DFT results

* CaZnSi (calcium zinc silicide) (Imma): PET-OMAD-S (machine-learned potential) mean atomic volume 18.1 Å^3/atom
* Zr₂VFe₃ intermetallic (R-3m), at 16 GPa: DFT-r2SCAN (remark: doubtful) mean atomic volume 13.8 Å^3/atom
* InGaB₂N₄ (R3m): DFT-PBEsol mean atomic volume 9.4 Å^3/atom
* Li₄AuNI₂ (Immm): PBEsol+U mean atomic volume 20.6 Å^3/atom
* Mg₂YPd₂ intermetallic (I4/mmm): r2SCAN+rVV10 mean atomic volume 19.9 Å^3/atom
* Mg₂ZnO₃ (magnesium zinc oxide) (Cc), +1.2% biaxial strain in the (001) plane: PET-OMat-S (machine-learned potential) mean atomic volume 12.5 Å^3/atom
* Li₆S₂Se (I4/mmm): PET-OMat-S (machine-learned potential) mean atomic volume 16.3 Å^3/atom
* Mn₂FeIn intermetallic (F-43m): DFT-PBEsol (remark: not the ground state) mean atomic volume 13.6 Å^3/atom
* Nb2Co3Rh3 (Fmmm): DFT-HSE06 mean atomic volume 13.0 Å^3/atom
* Zr₂PbO₂ (zirconium lead oxide) (I4/mmm): DFT-r2SCAN mean atomic volume 16.3 Å^3/atom
* Ga₂Al₂N₃P (Cmm2): DFT-r2SCAN mean atomic volume 13.0 Å^3/atom
* Ta₃TiC₂Sn₂ (P3m1): DFT-r2SCAN mean atomic volume 15.5 Å^3/atom